{"formula": "amorphous HfO2 with 6.7 OH per nm²", "case": "(cyclopentadienyl)tris(dimethylamido)zirconium adsorbed on a full inhibitor layer of (dimethylamino)trimethylsilane (bound by SiMe3(NMe2) + H* → SiC3H9* + C2H7N; 2.5 per nm²), less one molecule per cell,, 1.19 nm² cell", "xc": "transition-state theory on r²SCAN+rVV10", "remark": "not checked against measurements; one patch of a glass that a learned potential made; with estimated vibrations", "Arrhenius activation energy of molecular desorption at 250 °C [eV]": 1.03, "log₁₀ of the Arrhenius prefactor for desorption of the intact molecule, in s⁻¹, at 250 °C": 19.0, "log10 k_des (k_des in s⁻¹) for desorption of the intact molecule at 150 °C": 6.7, "log10 k_des (k_des in s⁻¹) for desorption of the intact molecule at 250 °C": 9.1, "log10 k_des (k_des in s⁻¹) for desorption of the intact molecule at 350 °C": 10.7}
{"formula": "clean (100) surface of TiN", "case": "Mo(CO)6 adsorbed on a full inhibitor layer of benzenethiol (bound by PhSH → C6H5S* + ½ H2; 2.8 per nm²), less one molecule per cell,, 1.78 nm² cell", "xc": "transition-state theory on rev-vdW-DF2//r²SCAN+rVV10", "remark": "not checked against measurements; its electronic state is in doubt; with estimated vibrations", "Arrhenius activation energy of molecular desorption at 250 °C [eV]": 0.79, "log10 k_des (k_des in s⁻¹) for desorption of the intact molecule at 150 °C": 9.5, "log10 k_des (k_des in s⁻¹) for desorption of the intact molecule at 250 °C": 11.3, "log10 k_des (k_des in s⁻¹) for desorption of the intact molecule at 350 °C": 12.5}
{"formula": "clean Ru(0001)", "case": "bis(hexafluoroacetylacetonato)copper adsorbed, 1.57 nm² cell", "xc": "transition-state theory on r²SCAN+rVV10", "remark": "crowded by its periodic images; the adsorbed molecule has a nearly broken bond", "Arrhenius activation energy of molecular desorption at 250 °C [eV]": 5.60, "log₁₀ of the Arrhenius prefactor for desorption of the intact molecule, in s⁻¹, at 250 °C": 21.7, "log10 k_des (k_des in s⁻¹) for desorption of the intact molecule at 150 °C": -45.1, "log10 k_des (k_des in s⁻¹) for desorption of the intact molecule at 250 °C": -32.3, "log10 k_des (k_des in s⁻¹) for desorption of the intact molecule at 350 °C": -23.6, "log10 k_des (k_des in s⁻¹) for desorption of the intact molecule at 450 °C": -17.4}